Task: estimate the DFT-r2SCAN result for an O atom (neighbours Zn at 1.98 Å (which has 4 O), Zn at 2.04 Å (3 O), In at 2.13 Å (4 O), In at 2.28 Å (5 O); 3.39 Å from the defect) at an O vacancy (charge +1; the missing O was bonded to 1 Ga and 2 Zn; nearest metals Ga at 1.6 Å, Zn at 1.9 Å, Ga at 3.0 Å, Zn at 3.2 Å and Ga at 3.7 Å) in amorphous InGaZnO₄ with a low mass density of 5.53 g cm⁻³ (remark: not checked against measurements; a learned potential made the glass; this form is never the stable one in HSE06).
Answer: ¹⁷O Fermi contact term -51.3 MHz, smallest-magnitude principal value of the ¹⁷O hyperfine tensor -41.1 MHz, principal value of A(¹⁷O) with the second-largest magnitude -41.3 MHz and ¹⁷O hyperfine principal value (largest in magnitude) -71.4 MHz